First-principles data

- ZrTiP2Br2, 2D sheet: hybrid DFT (HSE06) theoretical band-gap energy 0.0 eV